DFT results

Compound; Space group; System; Theory; Remark; Result
rhombohedral Bi1 Hg1 P1 Ru1; No. 160; -; r2SCAN meta-GGA; -; "mean density of states in a window of roughly ±0.2 eV centred on EF 0.562 states/eV per atom; Fermi velocity averaged over the Fermi surface 5.145 10⁵ m/s"
C15 LuAl2; -; -; r2SCAN meta-GGA; -; mean density of states in a window of roughly ±0.2 eV centred on EF 0.539 states/eV per atom
trigonal Al2 Si1; No. 164; -; DFT (PBEsol); doubtful: the k-mesh, or the interpolation on it, may be too coarse; mean density of states in a window of roughly ±0.2 eV centred on EF 0.410 states/eV per atom
monoclinic S2 Se2 Sn1 Ta1; No. 12; on the lattice of TaPtS2Se2; PBE+D3(BJ); -; mean density of states in a window of roughly ±0.2 eV centred on EF 0.337 states/eV per atom
Co4GeSi3; Pm; on the lattice of Pt4GeSi3; DFT (PBE); -; mean density of states in a window of roughly ±0.2 eV centred on EF 0.840 states/eV per atom
tetragonal Al2 Cr1 Fe1 Ge2; No. 115; +1% biaxial strain in the (100) plane; DFT (PBEsol); -; "mean density of states in a window of roughly ±0.2 eV centred on EF 0.453 states/eV per atom; spin polarisation near the Fermi level -29.75 %; largest on-site spin moment 1.830 μB; strain energy 2.247 meV/atom; average in-plane stress (tensile positive) 2.515 GPa"
TiW; Pm-3m; +1.2% uniaxial strain along [111]; RPBE; -; "mean density of states in a window of roughly ±0.2 eV centred on EF 1.733 states/eV per atom; Fermi velocity averaged over the Fermi surface 4.304 10⁵ m/s; strain energy 1.062 meV/atom; uniaxial stress σ (positive in tension) 1.821 GPa"
CsCl-type FeSi; -; -; DFT (PBE); doubtful; "mean density of states in a window of roughly ±0.2 eV centred on EF 0.238 states/eV per atom; Fermi velocity averaged over the Fermi surface 2.060 10⁵ m/s"
cubic Hg4 Ni1; No. 229; at 4.5 GPa; r2SCAN meta-GGA; doubtful; mean density of states in a window of roughly ±0.2 eV centred on EF 0.237 states/eV per atom
β′-AgZn; -; -; DFT-LDA; -; "mean density of states in a window of roughly ±0.2 eV centred on EF 0.245 states/eV per atom; Fermi velocity averaged over the Fermi surface 15.05 10⁵ m/s"
VWO5; Amm2; -; DFT (PBEsol); -; "mean density of states in a window of roughly ±0.2 eV centred on EF 0.389 states/eV per atom; spin polarisation near the Fermi level 66.10 %; largest on-site spin moment 0.523 μB"
rhombohedral ordered Zr0.5Ti0.5NbN2; No. 160; +1% biaxial strain in the (0001) plane; optB86b-vdW; -; mean density of states in a window of roughly ±0.2 eV centred on EF 0.407 states/eV per atom
tetragonal Nb1 O6 Sr2 Ti1; No. 123; +2.25% biaxial strain in the (001) plane, other dimensions held; DFT (PBE); -; "mean density of states in a window of roughly ±0.2 eV centred on EF 0.222 states/eV per atom; strain energy 15.21 meV/atom; average in-plane stress (tensile positive) 8.302 GPa"
ordered NbSe1.5Te0.5; -; 2D sheet, +1% biaxial strain in its plane; DFT (PBE); -; "mean density of states in a window of roughly ±0.2 eV centred on EF 0.859 states/eV per atom; strain energy 1.837 meV/atom; avg. in-plane σ2D (tension > 0) 1.007 N/m"
orthorhombic Ge3 Ni2 Pt4; No. 38; +0.5% uniaxial strain along [001]; DFT (PBEsol); doubtful; mean density of states in a window of roughly ±0.2 eV centred on EF 0.274 states/eV per atom
AlSb; Cmcm; -1.5% uniaxial strain along [010]; DFT (PBEsol); -; "mean density of states in a window of roughly ±0.2 eV centred on EF 0.326 states/eV per atom; strain energy 0.347 meV/atom; uniaxial stress σ (positive in tension) -0.358 GPa"
CuInAg; I4mm; -; rSCAN; -; mean density of states in a window of roughly ±0.2 eV centred on EF 0.248 states/eV per atom
rhombohedral ordered Zn3Sb1.5As0.5; No. 166; -; r2SCAN meta-GGA; doubtful; mean density of states in a window of roughly ±0.2 eV centred on EF 0.268 states/eV per atom
hexagonal Ag1 Ga2 Zr6; No. 189; -; revPBE; -; mean density of states in a window of roughly ±0.2 eV centred on EF 1.048 states/eV per atom
hexagonal ordered W0.5Mo0.5N; No. 187; -; DFT (PBEsol); -; mean density of states in a window of roughly ±0.2 eV centred on EF 0.425 states/eV per atom
orthorhombic Al4 N3 P1; No. 38; -; r2SCAN meta-GGA; -; mean density of states in a window of roughly ±0.2 eV centred on EF 0.020 states/eV per atom
trigonal N3 Nb1 Ti2; No. 164; -; DFT (PBE); -; mean density of states in a window of roughly ±0.2 eV centred on EF 0.458 states/eV per atom
CoNiSi4; P4/mmm; +3% biaxial strain in the (001) plane; r2SCAN meta-GGA; -; mean density of states in a window of roughly ±0.2 eV centred on EF 0.162 states/eV per atom
cubic Ga3 Zn1; No. 221; -; DFT (PBE); -; "mean density of states in a window of roughly ±0.2 eV centred on EF 0.352 states/eV per atom; Fermi velocity averaged over the Fermi surface 14.49 10⁵ m/s"
tetragonal K1 O3 Sn1; No. 99; -; r2SCAN meta-GGA; -; mean density of states in a window of roughly ±0.2 eV centred on EF 0.991 states/eV per atom
rhombohedral C2 N3 V5; No. 166; -; DFT (PBEsol); -; mean density of states in a window of roughly ±0.2 eV centred on EF 0.738 states/eV per atom
Au4PO4I; C2/m; -; r2SCAN meta-GGA; -; mean density of states in a window of roughly ±0.2 eV centred on EF 0.464 states/eV per atom
orthorhombic C1 Ge1 Nb1 Sn1; No. 25; at 4.5 GPa; rev-vdW-DF2; -; "mean density of states in a window of roughly ±0.2 eV centred on EF 0.550 states/eV per atom; Fermi velocity averaged over the Fermi surface 4.249 10⁵ m/s"
Li2Pd; P6/mmm; -; DFT (PBE); -; "mean density of states in a window of roughly ±0.2 eV centred on EF 0.245 states/eV per atom; Fermi velocity averaged over the Fermi surface 8.333 10⁵ m/s"
orthorhombic Mn2 Ni5 Pt1; No. 47; -1% uniaxial strain along [100]; WC; -; "mean density of states in a window of roughly ±0.2 eV centred on EF 1.098 states/eV per atom; spin polarisation near the Fermi level 15.14 %; largest on-site spin moment 3.080 μB"
O4 Ti1 V1; -; 2D sheet, +1.6% biaxial strain in its plane; DFT (PBE); -; "mean density of states in a window of roughly ±0.2 eV centred on EF 0.590 states/eV per atom; spin polarisation near the Fermi level 99.95 %; largest on-site spin moment 0.947 μB"
Heusler LuCu2In; -; -; DFT (PBEsol); -; "mean density of states in a window of roughly ±0.2 eV centred on EF 0.327 states/eV per atom; Fermi velocity averaged over the Fermi surface 7.238 10⁵ m/s"